When a (013)-oriented surface of Hf₂ReH (hafnium rhenium hydride) (space group Immm) is calculated with r²SCAN+rVV10 (remark: perhaps lowered by a distortion), the surface energy per unit area is 1.97 J/m2.
We ran DFT (r2SCAN) on a (101)-oriented Be₅Ge₂Si₃N₁₀ surface (space group P4̄m2) (remark: may be polar) and found that its surface energy per unit area is 2.98 J/m2.
When a (101)-oriented tungsten digermanide surface (space group I4/mmm) is calculated with DFT (r2SCAN), the surface energy per unit area is 1.52 J/m2.
When a (011)-oriented RbSbF₄ surface (space group Ama2) is calculated with DFT (r2SCAN), the surface energy per unit area is 0.22 J/m2.
When a (210)-oriented sulfur(IV) fluoride surface (space group Fdd2) is calculated with r²SCAN+rVV10, the surface energy per unit area is 0.10 J/m2.
When a (201)-oriented Cs₄Cd₂GeSiTe₈ surface (space group P4̄2m) is calculated with r²SCAN+rVV10, the surface energy per unit area is 0.34 J/m2.
When a (100)-oriented surface of RuW₂Te₄ (ruthenium tungsten telluride) (space group P1̄) is calculated with r²SCAN+rVV10, the surface energy per unit area is 0.42 J/m2.
When the (103) surface of BaAl2Ge2 (space group I4/mmm) is calculated with DFT (r2SCAN), the surface energy per unit area is 0.56 J/m2.
We ran r²SCAN+rVV10 on a (101)-oriented vanadium dioxide fluoride surface (space group Pnma) and found that its surface energy per unit area is 0.26 J/m2.
When a (112̄0)-oriented surface of Ni₂Be₃Si (nickel beryllium silicide) (space group P3̄m1) (NM calculation) is calculated with DFT-PBEsol, the surface energy per unit area is 1.91 J/m2.
When the (11-20) surface of Mg4Se3S (space group R3m) is calculated with r²SCAN+rVV10, the surface energy per unit area is 0.65 J/m2.
We ran DFT-PBEsol on a (101̄8)-oriented surface of V₄N₅ (vanadium nitride) (space group P6₃/mmc) and found that its surface energy per unit area is 2.80 J/m2.
When the (001) surface of BaNi2Ge2 (space group I4/mmm) (no spin) is calculated with DFT (r2SCAN), the surface energy per unit area is 0.81 J/m2.
When a (101)-oriented surface of Cu₂AuGa₈ intermetallic (space group P4/mmm) is calculated with DFT (r2SCAN), the surface energy per unit area is 0.80 J/m2.
We ran DFT (r2SCAN) on a (110)-oriented surface of Ru₂AlSi (ruthenium aluminum silicide) (space group Fm3̄m) and found that its surface energy per unit area is 2.26 J/m2.
When a (112̄0)-oriented surface of Au₃Hg intermetallic (space group P6₃/mmc) is calculated with DFT (r2SCAN), the surface energy per unit area is 0.61 J/m2.
When a (001)-oriented Sn₂SeS surface (space group Pmc2₁) is calculated with r²SCAN+rVV10, the surface energy per unit area is 0.27 J/m2.
When a (107)-oriented surface of TaW₂Si₆ (tantalum tungsten silicide) (space group I4/mmm) is calculated with DFT (r2SCAN), the surface energy per unit area is 2.36 J/m2.
When a (100)-oriented surface of SrAuAl₄ intermetallic (space group Cmcm) is calculated with DFT (r2SCAN), the surface energy per unit area is 0.86 J/m2.
We ran DFT (r2SCAN) on a (011̄2)-oriented Rb₃KLi₂Fe₂F₁₂ surface (space group R3m) and found that its surface energy per unit area is 0.33 J/m2.
We ran DFT (r2SCAN) on a (105)-oriented surface of BePt₄S₅ (beryllium platinum sulfide) (space group I4̄m2) (remark: may be polar) and found that its surface energy per unit area is 0.99 J/m2.
When the (11-21) surface of SrBe4ZrO7 (space group P63mc) is calculated with DFT (r2SCAN), the surface energy per unit area is 1.72 J/m2.
When the (100) surface of Li2Zn2InGa5As8 (space group Pmm2) is calculated with r²SCAN+rVV10, the surface energy per unit area is 0.79 J/m2.
When the (11-21) surface of Tl2Mg2O5 (space group P63/mmc) is calculated with DFT (r2SCAN) (remark: perhaps lowered by a distortion), the surface energy per unit area is 0.75 J/m2.